Computed values

HSE06-D3(BJ)//r2SCAN+rVV10 run on otherwise adsorbate-free AlN(10-10) surface, reaction H2O(g) + H* → OH* + H2(g) (exchange with a surface group; the molecule's H atom bonds to the surface group's H atom, and the rest of the molecule stays on the surface) at a surface Al atom, 1.23 nm² cell (remark: not checked against measurements) finished: activation barrier from the adsorbed state = 0.66 eV, ETS relative to separated reactants = -0.87 eV, Ea,rev (from adsorbed products) = 0.45 eV
r2SCAN+rVV10 run on fluorinated anatase TiO2(101), with 5.2 terminal F and 5.2 bridging F per nm², etch step *TiF2 + *O + HF(g) + H2O(g) → *TiF2-F + *O-H + H2O(g), where F is shared with Ti (HF splitting its H-F bond over TiF2 and O, with H2O as the proton's relay), 1.16 nm² cell (remark: not checked against measurements; a higher saddle may lie on the way; the saddle covers only a later part of the step) finished: intrinsic activation energy (relative to the adsorbed reactant) = 0.66 eV, transition state energy with respect to the separated reactants = -0.31 eV, effective activation energy Ea,eff (largest uphill climb from any state to a later one, desorption included) = 1.40 eV
HSE06-D3(BJ)//r2SCAN+rVV10 with a ωB97M-V cluster correction run on α-cristobalite SiO2(101) with 4.9 single silanols per nm², reaction O-SiH3* + MeOH → O-SiH2(OMe)* + H2 (co-reactant's ligand exchange; following O-H* + SiH3(NiPr2) → O-SiH3* + HNiPr2; the grafted Si is bonded to one O of the surface), 1.63 nm² cell (remark: r2SCAN+rVV10 missed its lab check on barriers; a higher saddle may lie on the way) finished: Ea (from the adsorbed state) = 1.62 eV, TS energy relative to isolated reactants = 0.87 eV, activation barrier for the reverse reaction, starting from the adsorbed products = 2.19 eV
HSE06-D3(BJ)//r2SCAN+rVV10 run on clean 2×1 Si(001) with all top-layer sites occupied by arsenic, reaction Ga (adatom) + As (top layer) → Ga (top layer) + As (adatom) (an adatom's exchange into the top layer), 2.36 nm² cell (remark: not checked against measurements) finished: barrier height = 1.64 eV, reverse activation energy = 1.23 eV
RPBE//r2SCAN+rVV10 run on α-AlF3(01-12) decorated with a single added AlF3 unit, ligand transfer F* + Si(CH3)3(NMe2) → NMe2* + SiF(CH3)3, which hands NMe2 to the added Al atom (originally bonded to 5 F), 1.92 nm² cell (remark: r2SCAN+rVV10 missed its lab check on barriers) finished: intrinsic activation energy (relative to the adsorbed reactant) = 1.88 eV, transition state energy with respect to the separated reactants = 1.38 eV, reverse activation barrier relative to the adsorbed products = 1.17 eV
RPBE//r2SCAN+rVV10 run on bare Cu(110), reaction N2H4 → NHNH2* + H* (dissociative adsorption), 1.08 nm² cell (remark: r2SCAN+rVV10 missed its lab check on barriers) finished: activation barrier from the adsorbed state = 1.21 eV, ETS relative to separated reactants = 0.74 eV, reverse activation energy = 0.61 eV
r2SCAN+rVV10 run on hydroxylated monoclinic HfO2 (-111) with terminal and bridging OH densities of 2.3 and 2.3 nm⁻² respectively, reaction O-H* + O-SiH3* → (O)2SiH2* + H2 (later ligand exchange; following O-H* + SiH3(NiPr2) → O-SiH3* + HNiPr2; the grafted Si is bonded to two O of the surface), 1.31 nm² cell (remark: this method missed its lab check on barriers; a higher saddle may lie on the way; the saddle covers only a later part of the step) finished: activation energy Ea = 0.33 eV
r2SCAN+rVV10 run on (0001)-oriented β-Si3N4 covered by NH2 and NH species at respective areal densities of 6.0 and 6.0 per nm², etch step (*N)2(*NH)Si(CH3) + HF(g) → (*N)2(*NH)SiF + CH4(g) (HF replacing CH3), 1.50 nm² cell (remark: this method missed its lab check on barriers; a higher saddle may lie on the way) finished: energy barrier from the adsorbed reactants to the transition state = 2.09 eV, TS energy relative to isolated reactants = 1.29 eV, Ea,rev (from adsorbed products) = 3.29 eV